PBEsol on HSE06 bands + spin-orbit coupling gives c-boron phosphide (+2% uniaxial strain along [111]) an electron mobility (directional average, 300 K) of 991.4 cm2/V·s, an electron mobility along the stress direction at 300 K of 1190 cm2/V·s, an electron mobility μ_e at 300 K averaged over directions normal to the stress axis of 892.0 cm2/V·s, a hole mobility μ_h at 300 K (averaged over directions) of 1645 cm2/V·s, a μ_p (∥ stress, 300 K) of 760.5 cm2/V·s and an average hole mobility perpendicular to the stress at 300 K of 2088 cm2/V·s. When unstrained BP (sphalerite, low-temperature, F-43m) is measured, the hole mobility is 70 cm²/(V s) (298 K). When unstrained BP (zincblende, F-43m) is measured, the electron mobility is 120 cm²/(V s).
PBEsol on HSE06 bands + spin-orbit coupling predicts that B1 strontium sulfide has an electron mobility (directional average, 300 K) of 55.70 cm2/V·s.